- Co2 Cu1 Nb1 [Fm3̄m], (001)-plane biaxial strain: -1.5%: r2SCAN density of states within about 0.2 eV of the Fermi energy 0.329 states/eV per atom, mean Fermi velocity ⟨vF⟩ 3.579 10⁵ m/s, ΔE vs. the undeformed cell 1.554 meV/atom, mean in-plane stress (negative in compression) -1.092 GPa
- N2 Ta1 Ti1 [P3̄m1], constrained to the HfTaN₂ lattice: PBEsol density of states within about 0.2 eV of the Fermi energy 0.592 states/eV per atom, mean Fermi velocity ⟨vF⟩ 3.320 10⁵ m/s
- Hf2PdAg [P4/mmm], on the lattice of Lu2PdAg: OFR2 density of states within about 0.2 eV of the Fermi energy 1.147 states/eV per atom
- Zr2S2SeTe [P3m1]: PBEsol density of states within about 0.2 eV of the Fermi energy 0.254 states/eV per atom
- Ga1 Pd1 Sc1 [P6̄m2]: LDA density of states within about 0.2 eV of the Fermi energy 0.578 states/eV per atom, mean Fermi velocity ⟨vF⟩ 4.474 10⁵ m/s
- Au5 Sn1 [C2]: PBEsol density of states within about 0.2 eV of the Fermi energy 0.279 states/eV per atom, Drude plasma energy ħω_p averaged over directions 6.443 eV, ρ × λ (directional average) 11.80 10⁻¹⁶ Ω m²
- indium trihydride [Immm]: N12 density of states within about 0.2 eV of the Fermi energy 0.207 states/eV per atom, mean Fermi velocity ⟨vF⟩ 4.435 10⁵ m/s
- Mo1 Nb3 Ru2 [Cmmm], (001)-plane biaxial strain: -1.5%: HSE06 density of states within about 0.2 eV of the Fermi energy 0.432 states/eV per atom, ΔE vs. the undeformed cell 12.33 meV/atom, mean in-plane stress (negative in compression) -8.155 GPa
- Lu2 N1 [R3̄m]: r2SCAN+SOC density of states within about 0.2 eV of the Fermi energy 0.580 states/eV per atom, mean Fermi velocity ⟨vF⟩ 3.802 10⁵ m/s
- strontium digermanide [I4₁/amd]: PBEsol density of states within about 0.2 eV of the Fermi energy 0.362 states/eV per atom, Drude plasma energy ħω_p averaged over directions 3.553 eV, free-carrier plasma energy in the ab plane 3.861 eV, bare c-axis plasma frequency ωp,c 2.839 eV, ρ × λ (directional average) 23.13 10⁻¹⁶ Ω m², ρλ perpendicular to the c-axis 20.30 10⁻¹⁶ Ω m²
- Nb1 P2 Sc1 V2 [I4mm]: PBEsol density of states within about 0.2 eV of the Fermi energy 0.633 states/eV per atom, Voigt–Reuss–Hill shear modulus 86.19 GPa, E_VRH 223.7 GPa, elastic stiffness coefficient c11 236.0 GPa, elastic stiffness coefficient c12 169.1 GPa, elastic stiffness coefficient c13 131.8 GPa
- Fe3 V1 [Pm3̄m], -0.5% [111] uniaxial strain: LDA (remark: doubtful) density of states within about 0.2 eV of the Fermi energy 1.386 states/eV per atom, mean Fermi velocity ⟨vF⟩ 2.454 10⁵ m/s, spin polarization near the Fermi level -29.69 %, largest local magnetic moment (spin contribution) 1.701 μB
- C1 Ge3 Pb1 Si3 [R3m]: optB86b-vdW density of states within about 0.2 eV of the Fermi energy 0.051 states/eV per atom
- Al1 Hf1 Nb2 [P4/mmm]: HSE06 density of states within about 0.2 eV of the Fermi energy 0.634 states/eV per atom, mean Fermi velocity ⟨vF⟩ 3.549 10⁵ m/s, Voigt–Reuss–Hill shear modulus 74.03 GPa, E_VRH 188.0 GPa, elastic stiffness coefficient c11 204.8 GPa, elastic stiffness coefficient c12 121.6 GPa
- Ru3 Ti1 [Pm3̄m]: r2SCAN density of states within about 0.2 eV of the Fermi energy 1.084 states/eV per atom, mean Fermi velocity ⟨vF⟩ 4.631 10⁵ m/s
- Bi3 Ga2 In1 [I4̄m2], constrained to the InGa₂Sb₃ lattice: SG4 density of states within about 0.2 eV of the Fermi energy 0.083 states/eV per atom